- SnCuO2 [P4mm, tetragonal], free-standing 2D crystal, 2 layers: r2SCAN+D3(BJ) (remark: doubtful) work function 5.21 eV
- lithium vanadium oxyfluoride, (100) thin film, about 9 Å thick (on the ordered crystal's own axes), with Fe for the outermost V: DFT (LDA) work function 4.50 eV
- Mn2NbVO7 [Cm]: r2SCAN+rVV10 hole mass (harmonic mean over directions) 1.347 m_e, largest spin moment on one atom 3.922 μB
- Ga6P3As2Sb [P3m1]: DFT (r2SCAN) formation energy -0.40 eV per atom
- HgZnCs4Cl8 [Pm, monoclinic]: DFT (r2SCAN) mean electron effective mass 0.91 electron masses
- orthorhombic platinum silicide, Ga incorporated on the Si sublattice, 25% Ga: DFT (PBE) density of states within about 0.4 eV of the Fermi level 0.226 states/eV per atom
- ZnP2, (001) film, about 14 Å thick, with As for the outermost P: AM05 electron affinity 3.04 eV
- antimony trisulfide [P-3m1, trigonal], free-standing 2D crystal, 2 layers: PBE+D3(BJ) ionization potential 5.65 eV
- PbCd3Cs4Br12 [Im-3m, cubic]: DFT (r2SCAN) mean electron effective mass 0.54 electron masses
- HfSeTe [P3m1], sheet, 1 layer: rev-vdW-DF2 work function 4.95 eV
- AlGa2P2As [I-4m2, tetragonal], Zn incorporated on the Ga sublattice, 1 in 10: DFT (PBEsol) lattice constant a 3.900 Å, lattice constant c 16.56 Å, mean distance from the doped site to its 4 nearest neighbours 2.384 Å, change in volume per atom -0.249 %
- rutile titanium dioxide [P4_2/mnm, tetragonal]: MS2 calculated widest gap near the Fermi level 2.228 eV, calculated gap between filled and empty levels 2.228 eV [observed: band gap 3.0 eV (rutile, bulk)]
- B2 TiRu [Pm-3m], (110) surface, 4.4 Å film: DFT (r2SCAN) (remark: doubtful: it includes the strain energy of another functional's geometry) surface energy 2.62 J/m²
- rutile-type iridium oxide: DFT (PBE) density of states within about 0.4 eV of the Fermi level 0.497 states/eV per atom, Drude plasma energy (mean over directions) 3.765 eV, Drude plasma energy (in the basal plane) 4.066 eV, Drude plasma energy (along c) 3.079 eV, resistivity times mean free path, ρλ (mean over directions) 12.15 10⁻¹⁶ Ω m², resistivity times mean free path, ρλ (in the basal plane) 10.86 10⁻¹⁶ Ω m²
- rhombohedral antimony [R-3m, rhombohedral], (11-20) face, 6.5 Å film: PET-MAD-S 1.6 (machine-learned potential) surface energy 0.62 J/m²
- SnMg2Br6, free-standing 2D crystal: PBEsol+D3(BJ) ionization potential 6.49 eV
- MoTaN2 [P3, trigonal], vanadium incorporated on the Mo sublattice (site 2 of 3), 1 in 9: DFT (r2SCAN) density of states within about 0.4 eV of the Fermi level 0.490 states/eV per atom
- Al2GaP3 [Imm2, orthorhombic], (0 1 0) face, 11.6 Å film: DFT (LDA) (remark: doubtful: it includes the strain energy of another functional's geometry) surface energy 1.16 J/m²
- Li2HOI [Pnma, orthorhombic], (0 0 1) face, 13.0 Å film: DFT (r2SCAN) electron affinity 1.65 eV
- Zr3Te2S [R32, rhombohedral], (10-10) face, 7.4 Å film: r2SCAN+SOC (remark: doubtful: it includes the strain energy of another functional's geometry) surface energy 1.08 J/m²
- PtCu2 [Immm], (110) surface, 10.9 Å film: MACE-MPA-0 (machine-learned potential) surface energy 1.33 J/m²
- 1T-platinum diselenide [P-3m1, trigonal], free-standing 2D crystal, 2 layers: optB88-vdW ionization potential 5.07 eV
- Pb2Ag5O6 [P-31m, trigonal], neutral antisite Pb on the Ag sublattice (3-fold site), 26-atom cell: DFT (r2SCAN) density of states within about 0.4 eV of the Fermi level 0.151 states/eV per atom
- AlGaN2 [P4/mmm, tetragonal], (1 1 0) face, 10.4 Å film: HSE06@PBE electron affinity 3.25 eV